DFT results

Task: estimate the r2SCAN + spin-orbit coupling result for Fe2Pd6B (Fm-3m, cubic).
Answer: Fe orbital moment for magnetization along the c axis 0.069 μ_B, Pd orbital moment for magnetization along the c axis 0.020 μ_B and m_orb(Fe) for M ∥ a 0.049 μ_B

Q: What does r2SCAN + spin-orbit coupling give for ScFe4Zn8 (I4/mmm)?
A: The Fe orbital moment for magnetization along the c axis is 0.055 μ_B and the m_orb(Fe) for M ∥ a is 0.057 μ_B.

Q: What does r2SCAN + spin-orbit coupling give for NaMnF4 (P21/c)?
A: The orbital moment per Mn atom for M ∥ [0.19 0 1] is -0.017 μ_B and the Mn orbital moment for magnetization along the b axis is -0.011 μ_B.

Q: What does r2SCAN + spin-orbit coupling give for K3Na3CrBr8 (C2/m, monoclinic)?
A: The orbital moment per Cr atom for M ∥ [−0.06 0 1] is 0.003 μ_B.